DFT results

- wurtzite ZnO (P63mc), Cu on Zn's site next to In on Zn's site: r2SCAN meta-GGA E_bind (Cu_Zn[0] + In_Zn[+] → (Cu_Zn–In_Zn)[+], positive means attraction) 0.11 eV